DFT results

- the reaction AlH(CH3)2* → AlH(CH3)* + CH3* on Al/Ni-terminated NiAl(110) precovered with 3.0 Me-amd per nm², 1.64 nm² cell, Me-amd: N,N'-dimethylacetamidinate: rev-vdW-DF2 (remark: this method missed its lab check on clean surfaces' barriers; the barrier may be too high, as the path starts above the reactants' lowest state; the layer rearranges into a higher form than its reference, and a lower one may exist; the clean surface's cell may differ in width) transition-state energy relative to that on the clean surface, both referenced to the gas phase 1.05 eV
- the reaction HCO* → CH* + O* on Si-terminated Mo3Si(110) precovered with 11.1 C per nm², 1.35 nm² cell: rev-vdW-DF2 (remark: this method missed its lab check on clean surfaces' barriers; the layer has a lower arrangement that the search missed; the surface itself rearranges; counts from the reactant's rearranged layer; may include a further rebuilding of the surface) transition-state energy relative to that on the clean surface, both referenced to the gas phase -0.03 eV